- BaAg2AlSe4 (I222), V_Al[0] center, 32-atom cell: SCAN+rVV10 density of states within about 0.4 eV of the Fermi level 0.295 states/eV per atom
- La2InSi2 (P4/mbm), neutral La-on-In antisite, 30-atom cell: optB86b-vdW density of states within about 0.4 eV of the Fermi level 0.539 states/eV per atom
- V4Al5 (I4/mmm): r²SCAN density of states within about 0.4 eV of the Fermi level 0.650 states/eV per atom, shear modulus (Hill average) 63.43 GPa, Young's modulus (Hill average) 166.1 GPa, elastic constant C11 259.0 GPa, elastic constant C12 54.30 GPa, elastic constant C13 120.7 GPa
- Ag7AuAl6 (Amm2): SevenNet-0 (machine-learned potential) formation energy -0.12 eV per atom
- Ta3Ni4 (I4/mmm): MACE-MPA-0 (machine-learned potential) lowest optical phonon at the zone centre (negative if imaginary) 71.73 cm⁻¹
- BaAuZnIn (R3m), N_i[0] center, 32-atom cell, from the pure elements: GGA-PBEsol formation energy -0.52 eV
- Mg2Cd3STe4 (Imm2), (100) surface plane, 6.7 Å film: HSE surface energy 0.30 J/m²
- Mo2C (Pnnm): r2SCAN+SOC (remark: doubtful: it includes the strain energy of another functional's geometry) formation energy -0.17 eV per atom [experiment: Mo2C (hexagonal, P63/mmc): formation enthalpy -11 kcal/mol]
- V2W2BC3 (Cm): PET-OMAD-S (machine-learned potential) (remark: doubtful: the cell and its end members may not have kept one structure) energy of mixing from VWB2 and VWC2 in the Amm2 structure 271.1 meV/atom
- MgHfO3 (R-3), Mg_Hf[0] center, 70-atom cell: r²SCAN mean outward shift of the defect site's first shell of neighbours 0.009 Å, largest shift of a host atom 0.098 Å
- ordered Sn0.6Ge0.4 (I-4m2), Sn_i[0] center, 30-atom cell, Sn-rich: PET-OMat-S (machine-learned potential) formation energy 1.95 eV
- Ti2CoNiSi2 (Pmc21): OFR2 (remark: doubtful: it includes the strain energy of another functional's geometry) formation energy -0.82 eV per atom
- BaTiP2S8 (P-3), V_P[0] center, 36-atom cell: r²SCAN theoretical widest gap near the Fermi level 0.828 eV, theoretical gap between filled and empty levels 0.038 eV
- Ti5VC3 (Cmmm): r2SCAN+D3(BJ)-ATM density of states within about 0.4 eV of the Fermi level 0.587 states/eV per atom
- In3Ga3N4As2 (P3m1), V_In[0] center (site 2 of 3), 36-atom cell, from the pure elements: SevenNet-0 (machine-learned potential) formation energy -0.09 eV
- Rb5SrK2Zn4Ge4 (Cm), far pair: MS0 largest spin moment on one atom 0.000 μB